{"formula": "AlIrMnTa", "sg": "F-43m", "xc": "PBE", "remark": "doubtful", "N(E) within ~0.2 eV of E_F [states/eV per atom]": 0.033}
{"formula": "Al6TaTi", "sg": "C2/m", "xc": "WC", "N(E) within ~0.2 eV of E_F [states/eV per atom]": 0.312}
{"formula": "HfSnTe8Zr2", "case": "isolated sheet, -0.8% biaxial strain in its plane", "xc": "LDA", "remark": "doubtful", "N(E) within ~0.2 eV of E_F [states/eV per atom]": 0.324}
{"formula": "Ge4PbSiSn2", "sg": "Pm", "xc": "PBEsol", "N(E) within ~0.2 eV of E_F [states/eV per atom]": 0.088}
{"formula": "gamma-TiCu", "sg": "P4/nmm", "case": "at 8 GPa", "xc": "PBEsol", "N(E) within ~0.2 eV of E_F [states/eV per atom]": 0.569, "average Fermi velocity [10⁵ m/s]": 4.019, "melting point [K]": 1341, "expt.": "TiCu (P4/nmm) at ambient pressure: melting point 982 °C"}
{"formula": "Ge", "case": "isolated sheet", "xc": "PW91", "N(E) within ~0.2 eV of E_F [states/eV per atom]": 0.152}
{"formula": "MoS2Se2Sn", "sg": "P3m1", "case": "-0.8% biaxial strain in the (0001) plane", "xc": "LDA", "N(E) within ~0.2 eV of E_F [states/eV per atom]": 0.281, "strain energy [meV per atom]": 0.940, "average in-plane stress (tensile positive) [GPa]": -0.967}
{"formula": "HfLiZr2", "sg": "Pmm2", "case": "at 3 GPa", "xc": "PBEsol", "N(E) within ~0.2 eV of E_F [states/eV per atom]": 1.162}
{"formula": "ordered Hf0.5Zr0.5N", "sg": "P-6m2", "xc": "AM05", "N(E) within ~0.2 eV of E_F [states/eV per atom]": 0.270}
{"formula": "moncheite (PtTe2)", "xc": "r²SCAN", "N(E) within ~0.2 eV of E_F [states/eV per atom]": 0.361, "average Fermi velocity [10⁵ m/s]": 5.055}
{"formula": "AsCo2KSb", "sg": "I4mm", "case": "-1.5% uniaxial strain along [001]", "xc": "PBE+rVV10L", "N(E) within ~0.2 eV of E_F [states/eV per atom]": 0.447}
{"formula": "Cu2OSe", "sg": "C2", "xc": "r²SCAN", "N(E) within ~0.2 eV of E_F [states/eV per atom]": 0.408, "average Fermi velocity [10⁵ m/s]": 4.836}
{"formula": "PbSe6SnTi2", "sg": "P4/mmm", "xc": "PBE", "remark": "doubtful", "N(E) within ~0.2 eV of E_F [states/eV per atom]": 0.449}
{"formula": "MoSe2Ti", "sg": "P-3m1", "xc": "PBEsol+SOC", "N(E) within ~0.2 eV of E_F [states/eV per atom]": 0.783, "average Fermi velocity [10⁵ m/s]": 3.458}
{"formula": "S4TaW", "case": "isolated sheet, +3% biaxial strain in its plane", "xc": "PBEsol", "N(E) within ~0.2 eV of E_F [states/eV per atom]": 0.379}
{"formula": "CSSb2", "sg": "R3m", "xc": "PBEsol", "N(E) within ~0.2 eV of E_F [states/eV per atom]": 0.287, "average Fermi velocity [10⁵ m/s]": 7.724}